{"compound": "nitrogen vacancy near the a-Al2O3/a-Si3N4 interface", "system": "3-coordinated site (all Si) in amorphous Si3N4, 5.2 Å away from interface 2", "method": "HSE", "remark": "one site in one model; one charge is only metastable; the defect moves or rebonds away from this site; its rebonding leaves an atom further out short of a bond; not converged with the cell's size; this method missed its lab check; includes rebonding", "ε_vert(+2→+3) − E_VBM(a-Si3N4) [eV]": -0.03, "ΔQ between the relaxed geometries of charge states +3 and +2 [amu^½ Å]": 7.0}